[optB88-vdW//rev-vdW-DF2] reaction Hf(N(CH3)2)4(NH3)* → Hf(N(CH3)2)4(NH2)* + H* on Hf/N-terminated HfN(100) (remark: the same calculation in rev-vdW-DF2 missed its lab check; further bonds break past the saddle): reaction barrier measured from the adsorbed reactant = 1.49 eV
[r²SCAN+rVV10//rev-vdW-DF2] C–H bond cleavage in chemisorbed CH, leaving C and H adatoms on Ir(100) (remark: the same calculation in rev-vdW-DF2 missed its lab check): reaction barrier measured from the adsorbed reactant = 1.06 eV
[RPBE//rev-vdW-DF2] RhCl(PF3)2* → RhCl(PF3)* + PF3* on Rh(211) precovered with 5.6 Al atoms/nm², slab area 1.78 × 10⁻¹⁴ cm² per cell (remark: an adsorbed state may be short-lived; it may split as it lands): reaction barrier measured from the adsorbed reactant = 0.51 eV
[RPBE//rev-vdW-DF2] MoF₆* dissociation to MoF₅* + F* on CH₃/Mo(110) with 3.6 CH₃ species/nm², 1.12 nm² cell (remark: it may split as it lands; the saddle is mainly another motion than the bond's breaking; further bonds break past the saddle): reaction barrier measured from the adsorbed reactant = 0.53 eV
[RPBE//rev-vdW-DF2] reaction Al(CH3CH(CH2)CH3)3* → Al(CH3CH(CH2)CH3)2* + CH3CH(CH2)CH3* on Al/Ni-terminated NiAl(110) precovered with 1.2 iPr-dad per nm², 1.64 nm² cell, iPr-dad: 1,4-diisopropyl-1,4-diazabutadiene (remark: the reactant is unbound in this method, so this means little): reaction barrier measured from the adsorbed reactant = 1.19 eV
[r²SCAN+rVV10//rev-vdW-DF2] reaction Ni(iPr-dad)2* → Ni(CH3CH(CH3)NCHCHNC(CH3)CH3)(iPr-dad)* + H* on Ni/Si-terminated NiSi(111) precovered with 2.6 Si per nm², 1.54 nm² cell, iPr-dad: 1,4-diisopropyl-1,4-diazabutadiene (remark: the same calculation in rev-vdW-DF2 missed its lab check on clean surfaces' barriers; DFT didn't follow the whole path): reaction barrier measured from the adsorbed reactant = 0.56 eV, transition-state level on the energy profile, with the gas-phase reactant as zero = -1.25 eV
[RPBE//rev-vdW-DF2] reaction Ru(CH2CHCH2)2(cod)* → Ru(CH2CHCH2)(CH2CHCH)(cod)* + H* on Ru(0001) precovered with 7.5 NH per nm², 1.59 nm² cell, cod: 1,5-cyclooctadiene (remark: the layer has a lower arrangement that the search missed; the reactant is unbound in this method, so this means little): reaction barrier measured from the adsorbed reactant = 1.17 eV
[rev-vdW-DF2] the reaction Al(C2H5)(Cp)* → Al(C2H5)* + (Cp)* on Al/Ru-terminated RuAl(110) (remark: this method missed its lab check; an adsorbate's ring lies on the surface, and has nearly left its metal): reaction barrier measured from the adsorbed reactant = 0.14 eV
[RPBE//rev-vdW-DF2] SiHCH₃* → SiCH₃* + H* on Si-terminated HfSi(210) (b < c < a) (remark: the top lies below the separated reactants or products): reaction barrier measured from the adsorbed reactant = 0.63 eV
[rev-vdW-DF2] CNH₂(a) → CNH(a) + H(a) on the Al-terminated (101̄1) face of Ni₂Al₃ (remark: this method missed its lab check): reaction barrier measured from the adsorbed reactant = 1.68 eV
[RPBE//rev-vdW-DF2] reaction Cu(dmap)2* → Cu(CH3N(CH3)CH2CH(CH2)O)(dmap)* + H* on Al-terminated θ-CuAl2(001) precovered with 16.4 H per nm², 1.83 nm² cell, dmap: 1-dimethylamino-2-propoxide (remark: the surface itself rearranges; a bond is so stretched that an adsorbate may be little more than its pieces; the layer rearranges into a higher form than its reference, and a lower one may exist; an adsorbed state may be short-lived; it may split as it lands; the barrier may be far too high, as the path may not begin at the reactant's lowest pose; may include a further rebuilding of the surface): reaction barrier measured from the adsorbed reactant = 3.30 eV
[r²SCAN+rVV10//rev-vdW-DF2] reaction Si2Cl6* → 2 SiCl3* on Si-terminated CoSi2(111) precovered with 0.7 iPr-dad per nm², 1.49 nm² cell, iPr-dad: 1,4-diisopropyl-1,4-diazabutadiene (remark: the same calculation in rev-vdW-DF2 missed its lab check on clean surfaces' barriers; only an estimate, as no saddle converged): reaction barrier measured from the adsorbed reactant = 1.35 eV, transition-state level on the energy profile, with the gas-phase reactant as zero = 0.65 eV